DFT results

- melt-quenched amorphous InGaZnO$_4$ (quench rate 270 K/ps), In atom (neighbours O at 2.07, 2.13, 2.21, 2.29, 2.39 and 2.51 Å; nearest metal Ga at 3.08 Å; 4.06 Å from the defect) at an O vacancy (charge +1; the missing O was bonded to 2 In and 1 Ga; nearest metals Ga at 1.3 Å, In at 2.3 Å, In at 3.0 Å, Zn at 3.1 Å and Zn at 3.6 Å): r2SCAN (remark: not checked against measurements; a learned potential made the glass; it may ionize in a larger cell; this method's Ga and In couplings were 30 to 70% too small in two measured radicals; the isotropic part lacks core polarization; this form is never the stable one in HSE06) isotropic hyperfine parameter a for In-115 230 MHz, smallest-magnitude principal value of the ¹¹⁵In hyperfine tensor 228 MHz, intermediate-magnitude principal value of the ¹¹⁵In hyperfine tensor 228 MHz, principal ¹¹⁵In hyperfine coupling constant of greatest magnitude 235 MHz